Calculated properties

formula; symmetry; case; functional; remark; result
InN₄Sc₃; I4/mmm; C dopant on a N site (CN) (next to 2 In and 4 Sc), C doping level: 12.5%; DFT-LDA; doubtful; "net spin moment of the cell 0.163 μB; largest spin moment on one atom 0.076 μB"
orthorhombic LaInO3; Pnma; Re substituting for In, 1 in 8; GGA-PBEsol; -; net spin moment of the cell 2 μB